[DFT-PBE] hexagonal Ag2InGaO4 [P-6m2, #187] (remark: doubtful): hole mass (harmonic mean over directions) = 1.402 m_e
[DFT-PBEsol] monoclinic MgHgZn2Te4 [Cm, #8]: mean electron mass = 0.04 electron masses
[PET-OMAD-S (machine-learned potential)] orthorhombic B5N2P3 [Imm2, #44], biaxially strained by +1% in the (010) plane: volume = 9.3 Å³ per atom
[DFT-PBEsol] orthorhombic Na2TaNbO6 [Pmm2, #25]: volume = 12.3 Å³ per atom